{"compound": "A15 V3Co", "method": "DFT-HSE06", "theoretical band gap [eV]": 0.0}
{"compound": "trigonal Nb2VC3 (niobium vanadium carbide)", "space_group": "P-3m1, trigonal", "method": "DFT-HSE06", "bulk modulus [GPa]": 331}
{"compound": "orthorhombic ordered Cd0.25Zn0.75S0.5Se0.5", "space_group": "Amm2, orthorhombic", "method": "DFT-PBEsol", "transverse speed of sound in a polycrystal [km/s]": 2.282, "elastic Debye temperature [K]": 271.4}
{"compound": "monoclinic MgV2S2O4", "space_group": "C2/m, monoclinic", "method": "DFT-PBEsol", "longitudinal speed of sound in a polycrystal [km/s]": 5.350, "transverse speed of sound in a polycrystal [km/s]": 2.966, "elastic Debye temperature [K]": 392.7}
{"compound": "rhombohedral ZnSiAs2", "space_group": "R3m, rhombohedral", "method": "DFT-PBEsol", "volume [Å³ per atom]": 22}
{"compound": "zincblende GaN", "space_group": "F-43m, cubic", "system": "strained +3.6% in shear between [110] and [001]", "method": "BEEF-vdW", "theoretical band gap [eV]": 1.4, "observed": "unstrained GaN (zincblende, F-43m): band gap 3.23 eV (298 K)"}
{"compound": "orthorhombic SiC", "space_group": "I212121, orthorhombic", "method": "DFT-r2SCAN", "longest distance from C to its first shell of neighbours [Å]": 1.635}
{"compound": "ZrCo2Zn", "space_group": "Fm-3m", "method": "TM", "formation energy [eV per atom]": -0.3}
{"compound": "tetragonal Cd-Au-Al compound CdAu2Al", "space_group": "P4/mmm, tetragonal", "method": "PET-OMat-S (machine-learned potential)", "volume [Å³ per atom]": 18}
{"compound": "Hf2Sn2Se5S3", "space_group": "Cm", "method": "r2SCAN+D3(BJ)", "mean distance from S to its 3 nearest neighbours [Å]": 2.568, "mean distance from Se to its 3 nearest neighbours [Å]": 2.680}
{"compound": "orthorhombic FeI4 (iron iodide)", "space_group": "Cmmm, orthorhombic", "method": "r2SCAN+rVV10", "remark": "doubtful: it relaxed to a cell whose proportions differ from the given one's by over 8%", "density of states within about 0.4 eV of the Fermi level [states/eV per atom]": 0.895, "highest zone-centre vibration of the computed cell [cm⁻¹]": 173.3, "largest spin moment on one atom [μB]": 3.659}
{"compound": "tetragonal SrCd2Si2 (strontium cadmium silicide)", "space_group": "I4/mmm, tetragonal", "method": "DFT-HSE06", "remark": "doubtful: it includes the strain energy of another functional's geometry", "formation energy [eV per atom]": -0.2}
{"compound": "rhombohedral Ag-Sn compound Ag5Sn", "space_group": "R32, rhombohedral", "system": "+2.4% (10-10) biaxial strain", "method": "HSE12s", "remark": "doubtful: the k-mesh, or the interpolation on it, may be too coarse", "density of states within about 0.2 eV of the Fermi level [states/eV per atom]": 0.220}
{"compound": "orthorhombic CaInI3 (calcium indium iodide)", "space_group": "Cmcm, orthorhombic", "method": "MACE-MPA-0 (machine-learned potential)", "formation energy [eV per atom]": -1.3}
{"compound": "tetragonal B2PAs", "space_group": "P-4m2, tetragonal", "system": "-2.4% uniaxial strain parallel to [100]", "method": "DFT-PBEsol", "theoretical band gap [eV]": 0.6}
{"compound": "Cu3Ni3Sn2", "space_group": "Fmmm", "system": "+3% biaxial strain in the (100) plane", "method": "PET-OMat-S (machine-learned potential)", "volume [Å³ per atom]": 14}
{"compound": "cubic ordered Mg2Sn0.5Ge0.5O4", "space_group": "F-43m, cubic", "method": "DFT-PBEsol", "remark": "doubtful", "hole mass (harmonic mean over directions) [m_e]": 0.822}
{"compound": "tetragonal SrCu2SiS4", "space_group": "I-42m, tetragonal", "system": "+2.4% (001) biaxial strain", "method": "HISS", "lowest optical phonon at the zone centre (negative if imaginary) [cm⁻¹]": 46.92}
{"compound": "B4 MgSe", "system": "-1% (0001) biaxial strain", "method": "DFT-r2SCAN", "lowest optical phonon at the zone centre (negative if imaginary) [cm⁻¹]": 58.28, "mean electronic relative permittivity": 4.240, "long-wavelength refractive index (mean over directions)": 2.059, "birefringence (extraordinary less ordinary index)": 0.024, "observed": "unstrained MgSe (phase not stated): refractive index 2.44 (at 589 nm); unstrained MgSe (rock-salt, Fm-3m): electronic permittivity 5.95"}
{"compound": "tetragonal AgGaGeO4", "space_group": "I-4, tetragonal", "method": "PET-OMAD-S (machine-learned potential)", "bulk modulus [GPa]": 72}
{"compound": "orthorhombic ordered K0.5Rb0.5AgO2", "space_group": "Amm2, orthorhombic", "method": "DFT (LDA)", "mean electron effective mass [electron masses]": 1.08}
{"compound": "tetragonal Al-Hf-Zn compound Al2HfZn3", "space_group": "P4/mmm, tetragonal", "method": "DFT (LDA)", "volume [Å³ per atom]": 15}
{"compound": "orthorhombic CaAg2GeS4", "space_group": "I222, orthorhombic", "method": "DFT-HSE06", "theoretical band gap [eV]": 1.3}
{"compound": "orthorhombic ordered Sn0.5Si0.5O2", "space_group": "P2221, orthorhombic", "method": "MS1", "mean electron effective mass [electron masses]": 0.69}